Calculations on neutral Te_Bi in rhombohedral Bi2MgTe4 (No. 166) (pure-element reservoirs, 28-atom supercell) with rVV10 yield a formation energy E_f of 1.30 eV. Calculations on the (11-20) surface of YAuSi (P-6m2) (8.5 Å film) with MS1 yield a work function Φ of 3.87 eV. With r²SCAN+D3(BJ), we obtain for Sb_Te (site 1 of 3) in monoclinic ordered MoS1.25Te0.75 (No. 6) (1 out of 6) a total magnetic moment per cell of 0.959 Bohr magnetons and a largest local magnetic moment (spin contribution) of 0.216 Bohr magnetons. With GGA-PBEsol, we obtain for neutral Au_Al (site 1 of 4) in tetragonal Al8Au4CaSi (No. 99) (calculated in a cell of 28 atoms) a density of electronic states g(E) within roughly 0.4 eV on either side of the Fermi level of 0.287 states/eV per atom.